First-principles data

Ga1 Ru5 Sc2 Si2 in P4/mbm, tetragonal | r2SCAN | electrons per atom (filled shells, Sc 3d): 1.7 | band centre from the Fermi level (filled shells, Sc 3d): -2.09 eV | electrons per atom (filled shells, Ru 4d): 7.5 | band centre from the Fermi level (filled shells, Ru 4d): -2.28 eV | electrons per atom (filled shells, Ga 4s): 1.1 | band centre from the Fermi level (filled shells, Ga 4s): -6.92 eV
Ba8Bi5Br in I-4 | r2SCAN+rVV10 | electrons per atom (filled shells, Br 4p): 5.8 | band centre from the valence band top (filled shells, Br 4p): -4.81 eV
C3 Sc4 W2 Zn3 in C2/c, monoclinic | r2SCAN | electrons per atom (filled shells, C 2p): 3.4 | band centre from the Fermi level (filled shells, C 2p): -3.70 eV
La1 Rh1 Sn5 in P4/mmm, tetragonal | r2SCAN | electrons per atom (filled shells, La 5d): 2.3 | band centre from the Fermi level (filled shells, La 5d): -3.46 eV | electrons per atom (filled shells, La 4f): 0.3 | band centre from the Fermi level (filled shells, La 4f): -1.40 eV | electrons per atom (filled shells, Rh 4d): 8.5 | band centre from the Fermi level (filled shells, Rh 4d): -3.01 eV
C24H24N2O2 in P-1, triclinic | r2SCAN+rVV10 | electrons per atom (filled shells, C 2p): 2.8 | band centre from the valence band top (filled shells, C 2p): -4.78 eV | electrons per atom (filled shells, H 1s): 0.7 | band centre from the valence band top (filled shells, H 1s): -4.67 eV | electrons per atom (filled shells, O 2p): 4.5 | band centre from the valence band top (filled shells, O 2p): -4.01 eV
Fe2 Ga9 in P21/c, monoclinic | r2SCAN | electrons per atom (filled shells, Fe 3d): 7.0 | band centre from the Fermi level (filled shells, Fe 3d): -2.01 eV | electrons per atom (filled shells, Ga 4s): 1.1 | band centre from the Fermi level (filled shells, Ga 4s): -6.08 eV | electrons per atom (filled shells, Ga 4p): 2.0 | band centre from the Fermi level (filled shells, Ga 4p): -4.15 eV
Au1 I6 V1 in C2/m, monoclinic | r2SCAN+U+rVV10 | electrons per atom (filled shells, Au 5d): 9.4 | band centre from the Fermi level (filled shells, Au 5d): -4.68 eV | electrons per atom (filled shells, V 3d): 3.6 | band centre from the Fermi level (filled shells, V 3d): -2.12 eV | electrons per atom (filled shells, I 5p): 5.2 | band centre from the Fermi level (filled shells, I 5p): -2.40 eV
Rh2SnAs in Pmn21 | r2SCAN | electrons per atom (filled shells, Rh 4d): 8.4 | band centre from the Fermi level (filled shells, Rh 4d): -2.79 eV | electrons per atom (filled shells, Sn 5s): 1.4 | band centre from the Fermi level (filled shells, Sn 5s): -7.95 eV | electrons per atom (filled shells, Sn 5p): 2.5 | band centre from the Fermi level (filled shells, Sn 5p): -3.64 eV
Al2 B2 Fe1 in P4/mbm, tetragonal | r2SCAN | electrons per atom (filled shells, Fe 3d): 7.0 | band centre from the Fermi level (filled shells, Fe 3d): -1.76 eV | electrons per atom (filled shells, Al 3p): 1.8 | band centre from the Fermi level (filled shells, Al 3p): -5.98 eV | electrons per atom (filled shells, B 2p): 2.8 | band centre from the Fermi level (filled shells, B 2p): -4.45 eV
C20H36Cl2CuN12O8 in P-1, triclinic | r2SCAN+rVV10 | electrons per atom (filled shells, Cu 3d): 9.3 | band centre from the valence band top (filled shells, Cu 3d): -2.27 eV | electrons per atom (filled shells, C 2p): 2.7 | band centre from the valence band top (filled shells, C 2p): -6.15 eV | electrons per atom (filled shells, O 2p): 4.6 | band centre from the valence band top (filled shells, O 2p): -4.51 eV
Ca1 F2 Na2 O7 Si2 Zr1 in P21/c, monoclinic | r2SCAN | electrons per atom (filled shells, F 2p): 5.7 | band centre from the valence band top (filled shells, F 2p): -2.37 eV
C10H2I2O2S2 in P21/c, monoclinic | r2SCAN+rVV10 | electrons per atom (filled shells, S 3p): 3.7 | band centre from the valence band top (filled shells, S 3p): -4.02 eV | electrons per atom (filled shells, I 5p): 4.8 | band centre from the valence band top (filled shells, I 5p): -2.13 eV
B3 Eu5 F1 O9 in Pnma, orthorhombic | r2SCAN | electrons per atom (filled shells, O 2p): 4.8 | band centre from the valence band top (filled shells, O 2p): -6.66 eV | electrons per atom (filled shells, F 2p): 5.5 | band centre from the valence band top (filled shells, F 2p): -7.50 eV
Bi3 Cr4 O12 Y1 in Pm, monoclinic | r2SCAN+U | electrons per atom (filled shells, Y 4d): 1.1 | band centre from the valence band top (filled shells, Y 4d): -3.86 eV | electrons per atom (filled shells, Bi 6s): 1.8 | band centre from the valence band top (filled shells, Bi 6s): -8.74 eV | electrons per atom (filled shells, Bi 6p): 1.3 | band centre from the valence band top (filled shells, Bi 6p): -4.64 eV
Al4 In1 Sr2 Zn3 in P-4m2, tetragonal | r2SCAN | electrons per atom (filled shells, Al 3p): 2.8 | band centre from the Fermi level (filled shells, Al 3p): -2.49 eV
C24H36N2O6 in P-1, triclinic | r2SCAN+rVV10 | electrons per atom (filled shells, N 2p): 3.9 | band centre from the valence band top (filled shells, N 2p): -7.25 eV